First-principles data

Ba2SrO3 (P-3m1), Ba-site La, 25% La
functional: PBE+D3(BJ)
remark: doubtful
net spin magnetisation per cell: 0.158 Bohr magnetons
largest on-site spin moment: 0.019 Bohr magnetons

As2Se3 (C2/m), sheet, 2 layers
functional: RPBE+D3
E_vac − E_CBM: 4.26 eV

TiMoSi2 (Pmm2), Si-site Ge (next to 2 Mo, 6 Si and 4 Ti), 1 in 16
functional: revTPSS
DOS near EF (about ±0.4 eV): 0.447 states/eV per atom

Ge2SiC (P3m1), (11-20) surface plane, 5.3 Å film
functional: LDA
specific surface energy: 1.13 J m⁻²